DFT results

Q: What does ωB97M-V//ωB97X-D3(BJ) give for the reactant complex of the gas-phase abstraction Co(Me-amd)2 + H → Co(CH3NC(CH2)NCH3)(Me-amd) + H2 (quintet; Me-amd: N,N'-dimethylacetamidinate) (remark: not checked against measurements)?
A: The enthalpy change from the free reactants at 298 K is 1.7 kJ mol⁻¹.

Q: What does ωB97M-V//ωB97X-D3(BJ) give for the product complex of the gas-phase ligand exchange Mo((CH3)3CN)2Cl2 + AlH3 → MoH((CH3)3CN)2Cl + AlH2Cl (singlet) (remark: not checked against measurements)?
A: The enthalpy change from the free reactants at 298 K is -186.5 kJ mol⁻¹.

Q: What does PW6B95-D3(BJ)//ωB97X-D3(BJ) give for the reactant complex of the gas-phase oxidative addition Rh(C2H4)(acac) + H2S → RhH(C2H4)(acac)(SH) (singlet; acac: acetylacetonate) (remark: not checked against measurements)?
A: The enthalpy change from the free reactants at 298 K is -122.1 kJ mol⁻¹.

Q: What does ωB97M-V//ωB97X-D3(BJ) give for an intermediate in the gas-phase oxidative addition of SiH4 to RuH2(PF3)3 to give RuH3(SiH3)(PF3)3 (singlet state, old and new bonds both present) (remark: not checked against measurements)?
A: The enthalpy change from the free reactants at 298 K is -124.2 kJ mol⁻¹.